{"formula": "In₄GaN₄As", "sg": "#119", "xc": "MACE-MPA-0 (machine-learned potential)", "volume per atom [Å3/atom]": 17.2}
{"formula": "TbMnSb2", "sg": "P4/nmm", "xc": "PBEsol", "volume per atom [Å3/atom]": 22.3}
{"formula": "silicon tetrafluoride", "sg": "#15", "xc": "HSE06+D3", "effective mass of electrons [m_0]": 0.64}
{"formula": "Fe₂PtB₂", "sg": "#127", "xc": "LDA", "frequency of the lowest Γ-point optical mode (negative values denote imaginary frequencies) [cm^-1]": -38.46}
{"formula": "carbon tetraiodide", "sg": "#43", "xc": "HSE06+D3", "calculated VBM–CBM gap [eV]": 2.37}
{"formula": "RbScS₂", "sg": "#194", "case": "at the lattice parameters of CsScS₂", "xc": "r2SCAN+D3(BJ)+SOC", "effective mass of electrons [m_0]": 0.73}
{"formula": "AuNi₂IO₆", "sg": "#146", "xc": "HSE06", "largest local magnetic moment (spin contribution) [μB]": 1.784}
{"formula": "Li₂SiSO₆", "sg": "#146", "xc": "PBEsol", "elastic stiffness c13 [GPa]": 12.19, "elastic stiffness c33 [GPa]": 139.5, "elastic stiffness c44 [GPa]": 25.19, "Hill-averaged Poisson ratio": 0.255}
{"formula": "CeReIn₅", "sg": "#123", "xc": "MACE-MPA-0 (machine-learned potential)", "remark": "without LO-TO splitting", "maximum zone-center phonon frequency (no LO-TO splitting) [cm^-1]": 168}
{"formula": "Ga₂CS", "sg": "#115", "xc": "HISS", "calculated min. direct gap [eV]": 3.096, "harmonic average of the effective mass of holes over crystal directions [m_0]": 0.344}
{"formula": "ReWCr₁₀", "sg": "#2", "xc": "r2SCAN", "volume per atom [Å3/atom]": 12.1}
{"formula": "CdCeCu₂", "sg": "#194", "xc": "r2SCAN", "largest local magnetic moment (spin contribution) [μB]": 0.855}